Calculated properties

We ran DFT-PBEsol on the (11-20) intermetallic CoAuIn surface (space group P3m1, no. 156) (6.7 Å thick film) and found that its density of states N(E) averaged over approximately EF ± 0.2 eV is 0.976 states/eV per atom, its spin polarization P close to the Fermi level is -59.36 % and its maximum local spin moment is 1.724 μB.
We ran r²SCAN+D3(BJ) on the (100) surface plane of iridium gallium oxide (IrGa2O6) (space group Pnnm, no. 58) (9.0 Å thick film) and found that its density of states N(E) averaged over approximately EF ± 0.2 eV is 0.522 states/eV per atom.
When a Ta substitutional on Zr (TaZr) in Zr2MnIr2NiAl2 (space group P-4m2, no. 115) (substituted fraction x = 1/8) is calculated with DFT-r2SCAN, the substitution energy E_sub is 0.0 eV.
When a (010) film of SrTa2O6 (about 8 Å thick (on the ordered crystal's own axes)) is calculated with DFT-PBEsol, the E_vac − E_VBM is 6.4 eV.
When Mg substituting for Ga in GaAl5As2Sb4 (space group P3m1) (1 in 4) is calculated with DFT-r2SCAN (remark: doubtful: the moment doesn't fit the electron count, so bands are partly filled on this k-mesh), the theoretical widest DOS gap near the Fermi level EF is 0.391 eV and the theoretical gap between the highest occupied and lowest unoccupied levels is 0.000 eV.
When an In substitutional on Sn (InSn) (next to 3 Se and 3 Te) in Pb4Sn2SeTe5 (space group P3m1, no. 156) (substituted fraction x = 1/6) is calculated with DFT-r2SCAN, the a is 4.535 Å, the lattice parameter c is 22.25 Å and the ⟨dNN⟩ (dopant site, 6-fold coordination) is 3.114 Å.
When K2Rb3AuO2Te (space group Pmm2) is calculated with DFT-HSE06, the elastic Debye temperature θD is 167.4 K.
When Sn substituting for Al (site 3 of 3) in In3Al3P5Sb (space group Pm) (1 in 6) is calculated with DFT-r2SCAN, the a is 5.775 Å, the b-axis lattice constant is 4.152 Å, the lattice parameter c is 12.42 Å, the ⟨dNN⟩ (dopant site, 4-fold coordination) is 2.611 Å and the per-atom volume change ΔV/V0 is 2.607 %.
When a Li substitutional on Ga (LiGa) in chalcopyrite CuGaTe2 (space group I-42d, no. 122) (substituted fraction x = 1/8) is calculated with r²SCAN+D3(BJ), the substitution energy E_sub is -0.2 eV.
When the (100) BaSiTe3 surface (space group P-1, no. 2) (11.3 Å thick film) is calculated with DFT-r2SCAN, the E_vac − E_VBM is 4.9 eV.
We ran PET-OMat-S (machine-learned potential) on the (001) surface of VPd (space group P4/nmm) (17.8 Å film) and found that its γ_surf is 1.4 J m-2.
We ran rVV10 on a sheet of Nb3TeCl7 (space group P-3m1, no. 164) (2-layer-thick film) and found that its E_vac − E_VBM is 5.4 eV.
When Lu3TeSe2H3 (space group R32) is calculated with PET-OMAD-S (machine-learned potential), the arithmetic mean of the Voigt and Reuss shear moduli is 44.47 GPa, the modulus of elasticity (Hill average) is 113.0 GPa, the highest Gamma-point phonon wavenumber of the calculated cell is 1073 cm^-1, the formation energy referenced to the P-6m2 phases of LuTeH and LuSeH is 21.87 meV/atom, the Poisson's ratio (Voigt–Reuss–Hill average) is 0.270 and the longitudinal acoustic velocity (polycrystalline average) is 3.888 km/s.
When Sc2TaBC (space group C2) is calculated with MS-B86bl (remark: doubtful: it includes the strain energy of another functional's geometry), the formation energy referenced to the C2/c phases of Sc2TaC2 and Sc2TaB2 is -5.971 meV/atom.
When the (11-20) surface plane of magnesium yttrium copper phosphide (MgYCuP2) (space group P3m1, no. 156) (12.0 Å thick film) is calculated with DFT-HSE06, the E_vac − E_VBM is 4.3 eV.
When the (101) intermetallic Zr2TiGa2 surface (space group P4/mbm, no. 127) (5.0 Å thick film) is calculated with DFT-PBEsol, the magnetic moment per atom is 0.0 μ_B/atom.